Calculated properties

According to DFT (PBEsol), Cd substituting for Mg in Mg2TaPt3 (space group P4/mmm) (1 in 8) has a DOS near E_F (about ±0.4 eV) of 0.423 states/eV per atom. At the SevenNet-l3i5 (machine-learned potential) level, AgAu3(0001) surface (space group P63/mmc) (7.2 Å slab) shows a surface energy of 0.7 J m⁻². According to hybrid DFT (HSE06), a neutral Cd vacancy (next to 3 O and 1 S) in Cd2OS (space group P3m1) (36-atom cell) (remark: doubtful) has a calculated width of the largest electronic gap close to E_F of 0.833 eV and a total magnetization of the cell of 2 Bohr magnetons. At the DFT (r2SCAN) level, the Ti_Y defect in CuRuY (space group C2/m) (on 1 of 12 sublattice sites) shows a lattice parameter a of 9.251 Å, a b-axis length of 5.148 Å, a lattice parameter c of 5.021 Å, an average of the 16 shortest interatomic distances from the doping site of 3.040 Å and a volume change per atom of -1.388 %.